DFT results

## MgGd2BaO5 (P4/mbm)
r2SCAN results
magnetic moment: 0.00 μB per atom